Simulation summary

Formula, Symmetry, System, Functional, Result
AgAuGa2Se4, No. 82, -, HSE06, theoretical widest band gap in the vicinity of the Fermi level 0.808 eV; theoretical highest occupied to lowest unoccupied eigenvalue gap 0.808 eV
Mg2YSi2, No. 10, "Sb_Si center, 1 in 12", r2SCAN, substitution energy E_sub 0.33 eV
Ag2GeS3, No. 44, "(1 0 0) surface plane, 7.6 Å film", r2SCAN, EA 4.39 eV
Au2SnBi2, No. 11, -, PBEsol, theoretical energy band gap 0.00 eV
Mg4YCu, No. 65, "Cd_Mg center (site 2 of 6), 1 in 32", r2SCAN+SOC, DOS within ~0.4 eV of EF 0.493 states/eV per atom
MgZr2, No. 12, "(10-11) surface plane, 13.7 Å film", PBEsol, E_vac − EF 3.86 eV
M-type lutetium tantalate, No. 15, "In_Lu center, 1 in 4", DD-RSH-CAM, theoretical widest band gap in the vicinity of the Fermi level 6.392 eV; theoretical highest occupied to lowest unoccupied eigenvalue gap 6.392 eV
ZrNbMoN3, P-3m1, "Ti substituting for Mo, 1 in 8", PBEsol, substitution energy E_sub -3.50 eV
Ta5W5Mo2, No. 12, "neutral V_Ta center (next to 2 Mo, 6 Ta and 6 W), 36-atom cell", r2SCAN, DOS within ~0.4 eV of EF 0.620 states/eV per atom
TiSi2, P3212, "Cd substituting for Ti, 1 in 9", PBEsol, substitution energy E_sub 3.59 eV
copper gallium telluride, No. 156, "(11-20) surface plane, 6.4 Å film", PBEsol, γ_surf 0.31 J/m²
HfZrInAl, P4mm, "neutral Zr-on-Hf antisite, 32-atom cell", r2SCAN, average outward movement of the atoms coordinating the defect site 0.011 Å; max. displacement of host atoms 0.018 Å